Calculations on the gas-phase protolysis RuF5 + (CH3)2NNH2 → Ru(CH3N(CH3)NH)F4 + HF with ωB97X-D3(BJ) (remark: spin-contaminated; a ground state's spin is unsure) yield a Ru-N distance (new bond in the first product) of 1.84 Å, a Ru-N Mayer bond order (new bond in the first product) of 1.12 and a Hirshfeld charge on the Ru in the first product of 0.76 e.